When La6FeSn2 [Fm-3m] (temperature: 1200) is calculated with PET-MAD, by classical dynamics, the average linear CTE (300–1200 K, MD with a universal MLIP) is 15.0 ppm/°C.
We ran PET-MAD, by classical dynamics on Ga4Sr [I4/mmm, no. 139] (temperature: 1200) and found that its average linear CTE (300–1200 K, MD with a universal MLIP) is 25.4 ppm/°C.